Calculated properties

Ba4GeP in Fddd by HSE -> density of states within about 0.4 eV of the Fermi level 0.453 states/eV per atom